Computed values

[TPSS] Sc2TaNbO8 (P2), -2.4% uniaxial strain along [100]: electron effective mass = 2.00 m_e
[DFT-LDA] BAlN2 (P-4m2), -0.5% biaxial strain in the (001) plane: electron effective mass = 0.43 m_e
[GGA-PBE] SnMgO₂, nanosheet, in-plane strain: +2%, biaxial (remark: doubtful): electron effective mass = 0.92 m_e
[r²SCAN+D3(BJ)] orthorhombic KScHf₂O₆ (Amm2) (remark: doubtful): electron effective mass = 2.24 m_e
[DFT-LDA] monoclinic Sc₄InGaN₆ (C2/m): electron effective mass = 0.41 m_e
[GLLB-SC] trigonal Zn₆S₅Se (P3m1), (0001) in-plane biaxial strain of -1%: electron effective mass = 0.19 m_e
[SCAN] YSc3In3N7 (R3m): electron effective mass = 0.54 m_e
[GGA-PBE] cubic Mg₃Y₂As₄ (P4̄3m), +1.5% equibiaxial strain in (001), other strain components zero: electron effective mass = 0.46 m_e
[GFN1-xTB (tight binding)] 15R-SiC, (0001) in-plane biaxial strain of -1.2%: electron effective mass = 0.55 m_e [observed: unstrained SiC (15R, R3m): electron mass = 1 m_e]
[r²SCAN] ZnSiO3 (R32): electron effective mass = 0.33 m_e
[GGA-PBE] cubic Rb₄ZrSe₄ (P4̄3m), (110) in-plane biaxial strain of -1% (remark: doubtful): electron effective mass = 0.45 m_e
[GLLB-SC] cubic ordered Mg₀.₅Zn₀.₅Sc₂O₄ (F4̄3m), uniaxial strain ε = -2.4% along [001]: electron effective mass = 0.58 m_e